First-principles data

Formula  System  Method  Remark  Bond dissociation energy (BDE) at 0 K [eV]
the gas-phase dissociation Htriaz → (CH3)2CHNHNNC(CH3)2 + H  parent molecule: 1,3-diisopropyltriazene  CCSD(T)//ωB97X-D3(BJ)  not checked against measurements  3.34
gas-phase dissociation CoF(iPr-amd) → CoF + iPr-amd  iPr-amd: N,N'-diisopropylacetamidinato  B2GP-PLYP-D3(BJ)//ωB97X-D3(BJ)  not checked against measurements; a ground state's spin is unsure  4.41
gas-phase dissociation Sc(NHMe)3 → Sc(NHMe)2 + NHMe  -  ωB97M-V//ωB97X-D3(BJ)  not checked against measurements  4.01
the gas-phase dissociation Si(GeH3)(NMe2)3 → Si(GeH3)(NMe2)2 + NMe2  -  PBE0-D3(BJ)//ωB97X-D3(BJ)  not checked against measurements  3.76
gas-phase dissociation CoCp(PF3) → CoCp + PF3  -  ωB97M-V//ωB97X-D3(BJ)  not checked against measurements  1.67
gas-phase dissociation Nb(SiMe3)F4 → NbF4 + SiMe3  -  B2GP-PLYP-D3(BJ)//ωB97X-D3(BJ)  not checked against measurements  2.11
gas-phase dissociation SeH(OSiMe3) → SeH + OSiMe3  -  ωB97M-V//ωB97X-D3(BJ)  not checked against measurements  2.64
loss of NiPr2 from MgCl(NiPr2) to give MgCl in the gas phase  -  B2GP-PLYP-D3(BJ)//ωB97X-D3(BJ)  not checked against measurements  3.08
gas-phase dissociation PdF(acac) → Pd(acac) + F  acac: acetylacetonato  r2SCAN-D4//ωB97X-D3(BJ)  not checked against measurements  3.83
gas-phase dissociation Hf(vinyl)(NMe2)3 → Hf(NMe2)3 + C2H3  -  PBE0-D3(BJ)//ωB97X-D3(BJ)  not checked against measurements  3.77
gas-phase dissociation MnCp(CO)2(N2) → Mn(CO)2(N2) + Cp  -  ωB97M-V//ωB97X-D3(BJ)  not checked against measurements; the double hybrid and the other functionals disagree  4.25
gas-phase dissociation V(NtBu)H3 → VH3 + NtBu  -  r2SCAN-D4//ωB97X-D3(BJ)  not checked against measurements; the double hybrid and the other functionals disagree  4.45
loss of CO from Cr(C2H4)(CO)4 to give Cr(C2H4)(CO)3 in the gas phase  -  B2GP-PLYP-D3(BJ)//ωB97X-D3(BJ)  not checked against measurements  1.92
gas-phase dissociation CoCp(OH2) → Co(OH2) + Cp  -  CCSD(T)//ωB97X-D3(BJ)  not checked against measurements; some of this molecule's thresholds have a large triples correction  3.70
gas-phase dissociation Mo(NtBu)F → Mo(NtBu) + F  -  CCSD(T)//ωB97X-D3(BJ)  not checked against measurements; some of this molecule's thresholds have a large triples correction; a ground state's spin is unsure; spin-contaminated  6.16
the gas-phase dissociation Se(OiPr)2 → Se(OiPr) + OiPr  -  B2GP-PLYP-D3(BJ)//ωB97X-D3(BJ)  not checked against measurements  2.49
gas-phase dissociation VH(NHMe)3 → VH(NHMe)2 + NHMe  -  B2GP-PLYP-D3(BJ)//ωB97X-D3(BJ)  not checked against measurements  3.36
gas-phase dissociation Pt(CO)2(CNMe) → Pt(CO)(CNMe) + CO  CNMe: methyl isocyanide  CCSD(T)//ωB97X-D3(BJ)  not checked against measurements  0.67
gas-phase dissociation Hf(NiPr2)(OMe)3 → Hf(OMe)3 + NiPr2  -  B2GP-PLYP-D3(BJ)//ωB97X-D3(BJ)  not checked against measurements  4.08
gas-phase dissociation ZnMe(tBu) → ZnMe + tBu  -  CCSD(T)//ωB97X-D3(BJ)  not checked against measurements  2.80
gas-phase dissociation Co(CO)2(NO)(PMe3) → Co(CO)2(PMe3) + NO  -  r2SCAN-D4//ωB97X-D3(BJ)  not checked against measurements  2.93
gas-phase dissociation Ti(NMe2)3(SMe) → Ti(NMe2)2(SMe) + NMe2  -  B2GP-PLYP-D3(BJ)//ωB97X-D3(BJ)  not checked against measurements  3.70
the gas-phase dissociation MnCp(CO)2(PF3) → Mn(CO)2(PF3) + Cp  -  ωB97M-V//ωB97X-D3(BJ)  not checked against measurements; the double hybrid and the other functionals disagree  4.78
gas-phase dissociation Co(NH2)(iPr-amd) → Co(NH2) + iPr-amd  iPr-amd: N,N'-diisopropylacetamidinato  r2SCAN-D4//ωB97X-D3(BJ)  not checked against measurements  3.88